Within G0W0@ωB97X-D3(BJ)//ωB97X-D3(BJ), gaseous SiH2(PMe3) (name: dihydrido(trimethylphosphine)silicon) (remark: not checked against measurements) is found to have a binding energy of occupied level 11, counted from the highest, with levels of like energy grouped of 23.2 eV and a binding energy of occupied level 12, counted from the highest, with levels of like energy grouped of 25.1 eV.